First-principles data

formula; space group; functional; electronic density of states N(E_F) with SO coupling [per eV per atom]
monoclinic Sc₄Sb₂AsTe; #10; r²SCAN; 0.29